Calculated properties

Compound & Space group & System & Functional & Remark & Result \\
\hline
1T-HfS2 & P-3m1 & C on Hf's site & DD-RSH-CAM & - & highest stable charge 2 e; lowest stable charge -2 e \\
zincblende AsGa & - & nearest-neighbor H$_{\mathrm{i}}$–N$_{\mathrm{As}}$ pair, charge 0, C3v symmetry, local vibrational mode: the highest of 4, mainly a stretch of N-H & DFT (r2SCAN) & - & harmonic wavenumber 2889 cm-1; harmonic wavenumber (64-site cell, one k-point) 2895 cm-1; harmonic wavenumber (D in place of the defect's H) 2112 cm-1; harmonic wavenumber (¹⁵N in place of ¹⁴N at the defect's N) 2882 cm-1 \\
the aqueous oxidation of the Ge-Ge bond of Ge(OGeH3)(GeH3)2-GeH3 (a cluster model of germanium under its native oxide) by HO2⁻ & - & 3 further explicit waters, etchant at 1 mol/L, multistep oxidation & LC-ωPBE-D3(BJ)/SMD//B3LYP-D4 & this method missed its lab check & Gibbs energy of the reactant complex relative to the separated reactants (25 °C) 15.3 kJ/mol; Gibbs energy of the intermediate relative to the separated reactants (adduct, 25 °C) 17.1 kJ/mol; Gibbs energy of the second transition state relative to the separated reactants (Ge-O forms, Ge-Ge breaks and O-O breaks, 25 °C) 106.2 kJ/mol; Gibbs energy of the product complex relative to the separated reactants (25 °C) -343.3 kJ/mol \\
threefold-coordinated As with a dangling bond, bonded to one As, one Ga and one In, near the interface of Al$_2$O$_3$ on the As-terminated In$_{0.5}$Ga$_{0.5}$As(001) surface & - & 1.4 Å into the In0.5Ga0.5As from interface 2, the lower As-terminated (001) face of In0.5Ga0.5As against Al2O3, total charge 0, reaction: As-H + H2O → As-OH + H2 & r2SCAN+rVV10 & one path at one site in one model; an end point may not be fully relaxed; may include a change elsewhere in the stack; the path dips below its start; not checked against measurements & reaction energy (final less initial state) 1.16 eV \\
Ta(110) + 0.8 Cl nm⁻² (terrace) & - & etch step *TaO + *Cl → TaOCl(g) (the Ta is an adatom, and takes Cl from the terrace), lateral cell area of 1.23 nm² & r2SCAN+rVV10 & - & zero-point correction to the activation barrier (from the start of the path) -0.01 eV \\
amorphous SiO$_2$ with 4.1 OH groups/nm² & - & Mo atom (in Cl2Mo; bonded to 2 Cl, and to 3 O of the surface) of the adsorbed product of the step O-H* + (O)2MoCl3* → (O)3MoCl2* + HCl (earlier: MoCl5 binds at O-H and loses Cl as HCl, then the grafted group loses Cl as HCl to another O-H), surface coverage 0.69 nm⁻² & r2SCAN ΔSCF on r2SCAN+rVV10 geometries & its lab check passed, but had no case like this; one small patch, and a learned potential made the glass; the surface is metastable, as it has a lower form; its calibration, in a metal, may not carry over; the product may have lower forms; about the mean of a spin-split line; functionals disagree widely; less sure for a transition metal in a compound & core-level Mo 3d5/2 binding energy (from the vacuum level of the adsorbate-free surface, calibrated to one measured line) 238.43 eV \\
gaseous Si(iPr)3 & - & name: triisopropylsilicon & G0W0@ωB97X-D3(BJ)//ωB97X-D3(BJ) & not checked against measurements & binding energy of occupied level 7 (counted from the highest, with levels of like energy grouped) 13.6 eV; binding energy of occupied level 8 (counted from the highest, with levels of like energy grouped) 13.9 eV; binding energy of occupied level 9 (counted from the highest, with levels of like energy grouped) 14.1 eV; binding energy of occupied level 10 (counted from the highest, with levels of like energy grouped) 14.8 eV; binding energy of occupied level 11 (counted from the highest, with levels of like energy grouped) 15.4 eV; binding energy of occupied level 12 (counted from the highest, with levels of like energy grouped) 15.8 eV \\
CH$_3$OH adsorbed on the Ru(0001) surface precovered with 5.9 × 10^14 C$_2$H$_5$/cm² & - & simulation cell of 1.02 nm² in the surface plane & r2SCAN+rVV10//rev-vdW-DF2 & the same calculation in rev-vdW-DF2 missed its lab check on clean surfaces; it binds differently on the clean surface & change in adsorption energy from the clean surface (positive if weaker) 0.52 eV \\